First-principles data

| compound | symmetry | case | method | remark | result | observed |
|---|---|---|---|---|---|---|
| MgO | Fm-3m | - | PBEsol | - | isotropic shear modulus μ (Hill approximation) 129.0 GPa; isotropic Young's modulus in the Voigt–Reuss–Hill (VRH) scheme 301.8 GPa; elastic stiffness c11 303.6 GPa; elastic stiffness c12 76.82 GPa; elastic stiffness c44 140.6 GPa; VRH Poisson's ratio 0.170 | shear modulus = 132 GPa (ceramic, 298 K, extrapolated to zero porosity), Young's modulus = 310 GPa (NaCl type, polycrystal), C11 = 294 GPa (periclase, single crystal, 298 K), C12 = 96.5 GPa (rock salt, single crystal, 293 K), C44 = 155.8 GPa (293 K), Poisson's ratio = 0.18 (rock salt, 293 K) |
| Cl₁₂CsSn₂Tl₃ | P4̄m2, No. 115 | - | HSEsol | doubtful: it includes the strain energy of another functional's geometry | excess enthalpy over a mechanical mixture of Fm3̄m Tl₂SnCl₆ and Fm3̄m Cs₂SnCl₆ 2.669 meV/atom | - |
| (112̄0) CFO₃RbSr surface | P6̄m2, No. 187 | d_slab = 5.3 Å | r2SCAN | - | average nearest-neighbour interatomic distance 1.843 Å; slab thickness d between the centres of the outermost atoms 4.583 Å; shortest nearest-neighbor distance 1.262 Å | - |
| O₆TiY₃ | P6̄2m, No. 189 | P dopant on an O site (next to 2 Ti), 5.56% P doping | r2SCAN+rVV10 | - | DOS near EF (about ±0.4 eV) 0.300 states/eV per atom; spin polarisation of the electronic states near the Fermi level 57.39 %; total spin moment ms of the cell 1.726 μ_B; maximum site-projected spin moment 0.497 μ_B | - |
| Ge₂N₂O | Cmc2₁, No. 36 | - | LDA | - | calculated smallest direct gap 2.666 eV | - |
| GeSiP2 | Cm | sheet, 1 layer | r2SCAN+D3(BJ)-ATM | doubtful | CBM depth below vacuum 4.08 eV | - |
| YScInN3 | I4mm | (110) surface, 9.5 Å film | revTPSS | - | IP 3.68 eV | - |
| ordered Ta₀.₅Nb₀.₅N | P6̄, No. 174 | - | PBE | - | DOS near EF (about ±0.4 eV) 0.118 states/eV per atom | - |
| Mo₂Te₈TiW | Pm, No. 6 | two-dimensional (2D) nanosheet, 1L nanosheet | PBE+D3(BJ) | - | cleavage energy 0.70 J/m2 | - |
| InO₃Sc | R3c, No. 161 | - | r2SCAN | - | calculated smallest direct gap 3.509 eV | - |
| CHf₅N₅Nb | P3m1, No. 156 | - | AM05 | - | DOS near EF (about ±0.4 eV) 0.297 states/eV per atom | - |
| (110) beta-HgS surface | F4̄3m, No. 216 | d_slab = 4.2 Å | r2SCAN+rVV10 | doubtful: it includes the strain energy of another functional's geometry | surface energy 0.29 J/m2 | - |
| (110) zinc blende Si₀.₅Sn₀.₅ surface | - | H-terminated 12.7 Å slab | HSE06@PBE | - | CBM depth below vacuum 3.25 eV | - |
| HfZrS4 | P2/m | sheet, 1 layer | HSE06@PBE | - | IP 6.91 eV | - |
| C₃GeSi₄ | P4̄3m, No. 215 | neutral C-on-Ge antisite defect, 32-atom supercell, referenced to the pure elements | PET-OMat-S (machine-learned potential) | - | E_form -2.80 eV | - |
| CoNi | P-6m2 | (11-20) surface, 4.9 Å film | PBEsol | - | net magnetic moment μ 1.30 μB/atom | - |